We ran HSE06 ΔSCF on r2SCAN+rVV10 geometries on a surface In atom (bonded to 4 O, and to N of the adsorbate; 1.1 Å below the adsorbate-free surface's top heavy atom) beside intact adsorbed Hf(NMe2)4 on bare, unpassivated amorphous InGaZnO4 (θ = 0.86 nm⁻²) (remark: its lab check passed, but had no case like this; one small patch, and a learned potential made the glass; partly dissociated, with a bond stretched by over 18%; its calibration, in a metal, may not carry over) and found that its In 3d5/2 XPS peak position on a binding-energy scale zeroed at the adsorbate-free surface's vacuum level and calibrated with one measured line is 450.30 eV. When a surface In atom (bonded to 6 O; 1.2 Å below the surface's top heavy atom; one of 10 alike) of hydroxylated bixbyite In2O3(111) surface with 3.4 bridging OH groups per nm² is calculated with r2SCAN ΔSCF on r2SCAN+rVV10 geometries (remark: its calibration, in a metal, may not carry over), the E_B(In 3d5/2) (E_vac = 0, calibrated to one experimental line) is 448.66 eV. We ran HSE06 ΔSCF on r2SCAN+rVV10 geometries on an In atom (bonded to 3 Cl, and to O of the surface) of intact adsorbed InCl3 on SiO2(101) (α-cristobalite, single SiOH: 4.9 nm⁻²) (θ = 0.61 nm⁻²) (remark: its lab check passed, but had no case like this; its calibration, in a metal, may not carry over) and found that its In 3d5/2 XPS peak position on a binding-energy scale zeroed at the adsorbate-free surface's vacuum level and calibrated with one measured line is 451.89 eV. We ran HSE06 ΔSCF on r2SCAN+rVV10 geometries on a surface In atom (bonded to 3 P; 0.7 Å below the surface's top heavy atom; one of 6 alike) of bare InP(110) surface (remark: its calibration, in a metal, may not carry over) and found that its E_B(In 3d5/2) (E_vac = 0, calibrated to one experimental line) is 449.51 eV.